Computed values

Task: estimate the HSE result for the (100) surface of PuOBr (P4/nmm) (8.1 Å film).
Answer: ionization potential (IP) 4.86 eV

Q: What does GGA-PBEsol give for Pt5NiGe3(010) surface (Amm2) (11.5 Å slab)?
A: The density of electronic states g(E) within roughly 0.2 eV on either side of the Fermi level is 0.368 states/eV per atom.

Task: estimate the HSE result for Lu2TlF7(100) surface (Cmmm) (10.3 Å slab).
Answer: average distance from each atom to its closest neighbor 2.225 Å, distance between the top and bottom atomic planes of the slab 9.755 Å and shortest interatomic distance 2.073 Å

Q: What does HSEsol give for La2Pd2ZnSn (Pmc2_1)?
A: The density of electronic states g(E) within roughly 0.4 eV on either side of the Fermi level is 0.436 states/eV per atom and the mixing enthalpy with respect to Pnma LaPdZn and Pnma LaPdSn is 13.33 meV/atom.

Task: estimate the HSE result for CuBO2(110) surface (I-42d) (15.2 Å slab).
Answer: calculated Eg 2.96 eV

Q: What does PBEsol+DMFT give for Sr2Rh4NiSb3 (P-4m2)?
A: The long-time d-shell moment in the paramagnet (maximum over sites) is 0.432 μB and the max. instantaneous d moment is 1.155 μB.

Task: estimate the GFN1-xTB (tight binding) result for NbMoS2Se2 (P-6m2) (remark: doubtful: it relaxed to a cell whose proportions differ from the given one's by over 8%).
Answer: density of electronic states g(E) within roughly 0.4 eV on either side of the Fermi level 0.665 states/eV per atom

Task: estimate the HSE result for zinc incorporated on the aluminum sublattice (site 2 of 7) in Hf5Al11 (P4mm) (1 out of 22).
Answer: density of electronic states g(E) within roughly 0.4 eV on either side of the Fermi level 0.286 states/eV per atom